With PBEsol, we obtain for Y2TeS (R3m) an E_f of -1.82 eV atom⁻¹.